DFT results

transition-state theory on optB88-vdW//r2SCAN+rVV10 predicts that the reaction benzaldehyde → C7H6O(CH3)* (in which the surface's Si-C bond parts, with what it took from the surface in brackets) on methylated amorphous SiO2 with 2.8 Si-CH3/nm² and 1.4 OH/nm² (model of SiOCH) (1.45 nm² cell, gas at 10 Pa) (remark: r2SCAN+rVV10 missed its lab check on sticking probabilities; a lower, reacted state exists; one patch of a glass that a learned potential made; the slab may have a lower form; with estimated vibrations) has a log10 of the net rate per site in s⁻¹ at 150 °C, ignoring competing reactions of -26.5, a log10 of the net rate per site in s⁻¹ at 250 °C, ignoring competing reactions of -21.7, a log10 of the net rate per site in s⁻¹ at 350 °C, ignoring competing reactions of -18.4 and a log10 of the net rate per site in s⁻¹ at 450 °C, ignoring competing reactions of -16.0.